Crystal & Space group & Functional & Remark & Result \\
\hline
AgInHfS$_{3}$ & Cmcm, #63 & r²SCAN & - & mean Bader charge on silver atoms 0.23 e; mean Bader charge on indium atoms 0.86 e; mean Bader charge on hafnium atoms 2.25 e; mean Bader charge on sulfur atoms -1.12 e \\
TlMn$_{2}$InBr$_{8}$ & C2/m, #12 & r2SCAN+U+rVV10 & - & magnitude of the Mn spin magnetic moment with spin-orbit coupling 4.37 Bohr magnetons \\
Bi$_{2}$SeS$_{2}$ & Immm, #71 & r2SCAN+rVV10 shifted to the HSE06 gap & - & theoretical excess of the optical onset over the energy gap 0.13 eV; E$_{onset}$ (direct absorption, α = 10/μm) 1.82 eV; absorption coefficient at 589 nm from direct transitions 17 per μm; ideal solar cell efficiency for a 0.5 μm thick absorber with direct absorption only 29.4 % \\
Y6SbTe5 & C2/m & r2SCAN+rVV10 & - & ε$_{2}$^inter(3 eV) 4.5; ε$_{2}$^inter(5 eV) 9.3 \\
SrYGa$_{3}$ & Cmcm, #63 & r²SCAN & metallic, and in good metals electrons carry most of the heat & ratio of bulk to shear moduli (K/G) 1.50; longitudinal sound velocity v$_{L}$ 4.61 km s⁻¹; transverse wave speed c$_{T}$ 2.74 km s⁻¹; mean sound velocity v$_{m}$ 3.03 km s⁻¹; θ$_{Debye}$ 310 K; κ$_{min}$ 0.66 W/(m K) \\
BiCuZrS$_{4}$ & Imma, #74 & r²SCAN & - & V/N 22.3 Å³/atom \\
FeIF$_{3}$ & P2$_{1}$/c, #14 & r2SCAN+U & - & mean atoms-in-molecules (AIM) basin volume for Fe 8.2 Å³; mean atoms-in-molecules (AIM) basin volume for I 42.4 Å³; mean atoms-in-molecules (AIM) basin volume for F 16.2 Å³ \\
Ca$_{2}$Rh$_{2}$Ge & C2/c, #15 & r²SCAN & - & ε$_{2}$^inter(0.5 eV) 50; ε$_{2}$^inter(0.75 eV) 33; ε$_{2}$^inter(1 eV) 23; ε$_{2}$^inter(1.25 eV) 24; ε$_{2}$^inter(1.5 eV) 21; ε$_{2}$^inter(2 eV) 18 \\